Simulation summary

Q: What does r²SCAN+rVV10 give for the band of the O-H stretch of OH bonded to Si (the lower in wavenumber of 2 such; one mode per cell) at the reacting site after the step O-SiMe3* + Si2Cl6 → O-Si(SiCl3)Cl2* + SiMe3Cl (earlier: SiMe3(NMe2) binds at O-H and loses NMe2 as HNMe2; SiCl3 = trichlorosilyl) on hydroxylated α-cristobalite SiO2(101) (single silanols, 4.9 OH/nm²) (1.6 nm² cell) (remark: the product may have lower forms)?
A: The average bond length for the stretching mode is 0.963 Å and the Cartesian spring constant between the bonded atoms along the internuclear axis is 49.2 eV/Å².